Compound  Symmetry  Case  Functional  Walk-off angle ρ for the best phase-matched direction at 1550 nm [degrees]  Optical anisotropy Δn (1550 nm)  Short-wavelength phase-matching limit of the SHG output [nm]
KSi<sub>2</sub>BS<sub>6</sub>  P1  wavelength: 1550  crystal optics for second-harmonic generation (r²SCAN's bands, shifted to HSE06's gap)  1.0  0.053  578